With PET-OMat-S (machine-learned potential), we obtain for PdSbAs (Pmn2$_1$) (remark: doubtful: it relaxed to a cell whose proportions differ from the given one's by over 8%) an energy of formation of -0.30 eV/atom.
With PBEsol, we obtain for NaCaP (P-62m) an elastic constant C13 of 22.74 GPa, an elastic constant C33 of 99.77 GPa, an elastic constant C44 of 34.75 GPa, a Poisson's ratio (Hill average) of 0.206, a longitudinal speed of sound in a polycrystal of 6.193 km/s and a transverse speed of sound in a polycrystal of 3.768 km/s.
Calculations on SnPbMg$_2$SeTe$_3$ (Pm) with PBEsol yield a mean electron mass of 0.19 m_e.
Calculations on PtCuAsS$_2$ (Cmc2$_1$) with PBEsol yield a density of states within about 0.2 eV of the Fermi level of 0.099 states/eV per atom.
Calculations on Ta$_5$NbS$_6$ (P-31m) with PBEsol+DMFT yield a largest lasting moment of a d shell in the paramagnet of 0.152 μB, a largest instantaneous moment of a d shell of 1.693 μB and a mass enhancement of the quasiparticles of 1.022.
With r2SCAN, we obtain for BaAuO$_2$ (P6$_3$/mmc) a density of states within about 0.2 eV of the Fermi level of 1.554 states/eV per atom.
Calculations on Cu2SiO3 (Cmc21) with SevenNet-0 (machine-learned potential) (remark: doubtful) yield a shear modulus (Hill average) of 24.67 GPa, a Young's modulus (Hill average) of 64.48 GPa, a Poisson's ratio (Hill average) of 0.307, a longitudinal speed of sound in a polycrystal of 4.647 km/s, a transverse speed of sound in a polycrystal of 2.454 km/s and an elastic Debye temperature of 341.2 K.
With LDA, we obtain for Ti2Cu2Si2AsP (P4mm) a density of states within about 0.2 eV of the Fermi level of 0.289 states/eV per atom.